Calculated properties

inward diffusion of F at the Si-terminated Mo3Si(110) surface, the most weakly bound atom of an adsorbed layer of 10.3 F atoms/nm² (7 per cell), with the others left on the surface, from its most stable site up to 2.15 Å deep to that 2.15 to 4.3 Å deep by BEEF-vdW on rescaled rev-vdW-DF2 geometries (remark: not checked against measurements) -> overall energy barrier without zero-point correction 0.03 eV
wurtzite CdS (P63mc) with Al on 2.78% of the Cd sites (5.5×10²⁰ cm⁻³), periodic array of neutral dopants, at the undoped r2SCAN+rVV10 lattice, site symmetry 3m by r2SCAN (remark: not checked against measurements) -> average Al nearest-neighbor distance 2.290 Å, minimum nearest-neighbour distance of Al 2.287 Å, d_max(Al–NN) 2.291 Å, displacement of the Al atom from its ideal lattice site 0.01 Å, average first-nearest-neighbor (1NN) distance at the host site prior to substitution 2.534 Å